Computed values

neodymium-doped GaN, hexagonal BN-like polymorph with planarity enforced, 4.17% cation-site doping, zero pressure, one Ga₄₆Nd₂N₄₈ SQS
functional: DFT (r2SCAN)
remark: not checked against measurements
lattice parameter a: 3.337 Å
unit-cell edge c: 4.789 Å

perovskite CaTiO₃ with 5 Ti replaced by Sn in a supercell of 8 formula units, P1, one SQS, σij = 0, pseudocubic frame with a ≤ b ≤ c
functional: DFT (PBEsol)
remark: not checked against measurements
lattice parameter a: 3.891 Å
cell length b: 3.901 Å
cell parameter along the c axis: 3.908 Å
formula-unit volume: 59.30 Å^3
mean angle subtended at a shared anion by adjacent octahedral cations: 148.1 °
maximum deviation of the cell angles from 90°: 1.7 °

wurtzite GaN with Zn on 16.7% of the cation sites and Hf on 16.7% of the cation sites, (0001) film at +2% biaxial strain, one quasi-random Ga32Zn8Hf8N48 cell
functional: DFT-LDA
remark: not checked against measurements
lattice parameter a: 3.294 Å
unit-cell edge c: 5.078 Å

perovskite SrTiO₃ with 1 Sr replaced by Ba in a supercell of 8 formula units, stress-free, space group R3, pseudocubic axes a ≤ b ≤ c
functional: DFT (PBEsol)
remark: not checked against measurements; its symmetry isn't settled
lattice parameter a: 3.905 Å
cell length b: 3.905 Å
cell parameter along the c axis: 3.905 Å
formula-unit volume: 59.57 Å^3
mean angle subtended at a shared anion by adjacent octahedral cations: 173.0 °

wurtzite AlN co-doped with Zn (8.33% of cation sites) and Zr (8.33% of cation sites), (0001) film, +2% biaxial strain, one Al₄₀Zn₄Zr₄N₄₈ SQS
functional: DFT (PBEsol)
remark: not checked against measurements
lattice parameter a: 3.235 Å
unit-cell edge c: 4.932 Å

polar orthorhombic (Pca21) ZrO2, (111) film at 0% biaxial strain
functional: r2SCAN+rVV10
remark: not checked against measurements
lattice parameter a: 5.271 Å
b-axis length: 5.061 Å
unit-cell edge c: 5.083 Å

Pca2₁ HfO₂ with 6.25% Y on cation sites, compensated by vacancies on 1.56% of O sites, (111) film, 0% biaxial strain, one Hf₃₀Y₂O₆₃ SQS
functional: r2SCAN+rVV10
remark: not checked against measurements
lattice parameter a: 5.240 Å
b-axis length: 5.036 Å
unit-cell edge c: 5.079 Å

wurtzite Al₀.₇₅Sc₀.₂₅N alloyed with B at 2.08% of the cation sites, zero pressure, one Al₃₅Sc₁₂BN₄₈ SQS
functional: DFT (PBEsol)
remark: not checked against measurements
lattice parameter a: 3.218 Å
unit-cell edge c: 4.964 Å

GaAuHf (P6̄m2)
functional: DFT (r2SCAN)
lattice parameter a: 4.324 Å
unit-cell edge length c: 6.716 Å

h-BN-like bulk AlN (layers kept flat) with 8.33% cation-site Ca and 8.33% anion-site O substitution, zero pressure, one Al₄₄Ca₄N₄₄O₄ SQS
functional: DFT (r2SCAN)
remark: not checked against measurements
lattice parameter a: 3.333 Å
unit-cell edge c: 4.248 Å

O-deficient orthorhombic Pca2_1 HfO₂ with uncompensated vacancies on 1.56% of the O sites, Hf₃₂O₆₃ periodic cell, no epitaxial constraint, relaxed lattice
functional: DFT-LDA
remark: not checked against measurements
lattice parameter a: 5.181 Å
b-axis length: 4.976 Å
unit-cell edge c: 4.988 Å

(Al, Cl) co-doped rutile TiO₂ with 1 Al replacing Ti and 1 Cl replacing O in 16 formula units, lowest-energy configuration found, relaxed to zero stress, space group Cm, parent rutile axes with a ≤ b
functional: DFT (PBEsol)
remark: not checked against measurements; the rutile cell can't hold a distortion that may lower it
lattice parameter a: 4.631 Å
cell length b: 4.631 Å
cell parameter along the c axis: 2.944 Å
formula-unit volume: 31.55 Å^3
maximum deviation of the cell angles from 90°: 1.8 °

Si-doped wurtzite AlN with Si on 6.25% of cation sites and charge-compensating vacancies on 2.08% of cation sites, (0001) film, +1% biaxial strain, one Al₄₄Si₃N₄₈ SQS
functional: DFT (PBEsol)
remark: not checked against measurements
lattice parameter a: 3.135 Å
unit-cell edge c: 4.945 Å

anatase TiO2 with 2 Sc for Ti and 1 O vacancy in 12 formula units, lowest arrangement found, stress-free, space group P1, the ideal anatase cell's axes a ≤ b
functional: DFT-LDA
remark: not checked against measurements
lattice parameter a: 3.734 Å
cell length b: 3.820 Å
cell parameter along the c axis: 9.721 Å
formula-unit volume: 34.66 Å^3
maximum deviation of the cell angles from 90°: 0.7 °

Cu3Au-type SnPd₃
functional: RPBE
lattice parameter a: 4.074 Å
expt.: a = 3.97 Å (cubic (fcc))

Hf₀.₅Zr₀.₅O₂ in the polar orthorhombic Pca2_1 structure with Al replacing 3.12% and Y replacing 3.12% of the cations, charge-balanced by vacancies on 1.56% of the O sites, zero pressure, one Hf₁₅Zr₁₅AlYO₆₃ SQS
functional: DFT-LDA
remark: not checked against measurements
lattice parameter a: 5.198 Å
b-axis length: 5.005 Å
unit-cell edge c: 5.031 Å

(Mg, Ti) co-doped layered hexagonal GaN with 12.5% Mg and 12.5% Ti on the cation sites, layers held flat, zero pressure, one Ga₃₆Mg₆Ti₆N₄₈ SQS
functional: r2SCAN+rVV10
remark: not checked against measurements
lattice parameter a: 3.358 Å
unit-cell edge c: 4.561 Å

Yb-doped zinc-blende GaN (4.17% of cations replaced), zero pressure, one Ga₄₆Yb₂N₄₈ SQS
functional: DFT-LDA
remark: not checked against measurements
lattice parameter a: 4.483 Å

GdScO₃ with the perovskite structure, (001)-oriented film under -1% biaxial strain, space group P21/m, pseudocubic setting with a ≤ b
functional: r2SCAN+rVV10
remark: not checked against measurements
lattice parameter a: 3.910 Å
cell length b: 3.910 Å
cell parameter along the c axis: 3.987 Å
formula-unit volume: 60.87 Å^3
mean angle subtended at a shared anion by adjacent octahedral cations: 141.2 °
maximum deviation of the cell angles from 90°: 2.9 °

HfO₂:Ti (Pca2₁, Ti on 18.8% of cation sites), zero pressure, one Hf₂₆Ti₆O₆₄ SQS
functional: DFT (r2SCAN)
remark: not checked against measurements
lattice parameter a: 5.251 Å
b-axis length: 4.973 Å
unit-cell edge c: 5.023 Å

polar orthorhombic (Pca21) Hf0.5Zr0.5O2 with Ge on 9.38% of the cation sites, stress-free, one quasi-random Zr15Hf14Ge3O64 cell
functional: hybrid DFT (HSE06)
remark: not checked against measurements; the polar phase is strongly distorted
lattice parameter a: 5.318 Å
b-axis length: 5.001 Å
unit-cell edge c: 5.057 Å

Co₆ZrGe₆ (P6/mmm)
functional: DFT (r2SCAN)
lattice parameter a: 5.020 Å
unit-cell edge length c: 7.683 Å
expt.: a = 5.061, c = 7.808 Å (single crystal, X-ray diffraction)

(Mg, Si) co-doped layered hexagonal AlN with 12.5% Mg and 12.5% Si on the cation sites, layers held flat, zero pressure, one Al₃₆Mg₆Si₆N₄₈ SQS
functional: r2SCAN+rVV10
remark: not checked against measurements
lattice parameter a: 3.301 Å
unit-cell edge c: 4.137 Å

Hf₀.₅Zr₀.₅O₂ in the polar orthorhombic Pca2_1 structure with Al replacing 12.5% and Ti replacing 6.25% of the cations, charge-balanced by vacancies on 3.12% of the O sites, zero pressure, one Hf₁₃Zr₁₃Al₄Ti₂O₆₂ SQS
functional: DFT (PBEsol)
remark: not checked against measurements; a more distorted form of the stress-free polar phase is lower
lattice parameter a: 5.234 Å
b-axis length: 4.970 Å
unit-cell edge c: 5.052 Å

rutile TiO₂, coherent (111) epilayer on RhO₂, C2/m symmetry, axes referred to the ideal rutile cell, a ≤ b
functional: r2SCAN+rVV10
remark: not checked against measurements; its symmetry isn't settled
lattice parameter a: 4.533 Å
cell length b: 4.533 Å
cell parameter along the c axis: 2.980 Å
formula-unit volume: 30.61 Å^3
maximum deviation of the cell angles from 90°: 1.5 °

Ruddlesden–Popper (RP) compound Ba₃Sn₂O₇, zero-stress I4/mmm geometry, axes as in the high-symmetry RP parent cell, a ≤ b
functional: DFT (PBEsol)
lattice parameter a: 4.140 Å
cell length b: 4.140 Å
cell parameter along the c axis: 21.391 Å
formula-unit volume: 183.35 Å^3

polar Pca2₁ ZrO₂ with cation-site fractions of 6.25% Gd and 6.25% Nb, zero pressure, one Zr₂₈Gd₂Nb₂O₆₄ SQS
functional: DFT-LDA
remark: not checked against measurements
lattice parameter a: 5.221 Å
b-axis length: 5.030 Å
unit-cell edge c: 5.044 Å

HfO₂:Ti (Pca2₁, Ti on 12.5% of cation sites), (001) film, 0% biaxial strain, one Hf₂₈Ti₄O₆₄ SQS
functional: DFT-LDA
remark: not checked against measurements
lattice parameter a: 5.156 Å
b-axis length: 4.937 Å
unit-cell edge c: 4.968 Å

layered hexagonal (held flat) GaN with Yb on 8.33% of the cation sites, stress-free, one quasi-random Ga44Yb4N48 cell
functional: DFT-LDA
remark: not checked against measurements
lattice parameter a: 3.334 Å
unit-cell edge c: 4.648 Å

rutile TiO2, (100) film clamped to the lattice of WO2, space group C2, the ideal rutile cell's axes
functional: DFT-LDA
remark: not checked against measurements; one mode may be slightly unstable
lattice parameter a: 4.472 Å
cell length b: 4.860 Å
cell parameter along the c axis: 2.755 Å
formula-unit volume: 29.93 Å^3

polar Pca2₁ HfO₂ with cation-site fractions of 12.5% In and 12.5% Nb, zero pressure, one Hf₂₄In₄Nb₄O₆₄ SQS
functional: r2SCAN+rVV10
remark: not checked against measurements
lattice parameter a: 5.238 Å
b-axis length: 5.008 Å
unit-cell edge c: 5.048 Å

(001) superlattice composed of the perovskites SrTiO₃ and CaZrO₃, 1 and 1 cation planes in turn, stress-free, space group Pc, pseudocubic axes a ≤ b
functional: r2SCAN+rVV10
remark: not checked against measurements
lattice parameter a: 3.971 Å
cell length b: 3.971 Å
cell parameter along the c axis: 3.953 Å
formula-unit volume: 62.34 Å^3
mean angle subtended at a shared anion by adjacent octahedral cations: 154.9 °
maximum deviation of the cell angles from 90°: 0.6 °